Calculated properties

Formula & Symmetry & System & Method & As–O distance to the 2 nearest O neighbors [Å] & As–O bond-stretching force constant (2 nearest O neighbours) [eV/Å²] & Distance between As and its 3rd closest O neighbor [Å] & As–O bond-stretching force constant k (3rd closest O atom) [eV/Å²] & As–O distance (4th nearest O atom) [Å] & Bond-stretching force constant k between As and its 4th closest O atom [eV/Å²] \\
\hline
GaInZnO₄ & R3m & arsenic-for-gallium substitution (As_Ga), ordered cell, neutral defect & HSE06 & 1.90 & 8.1 & 2.01 & 1.3 & 2.07 & -0.6 \\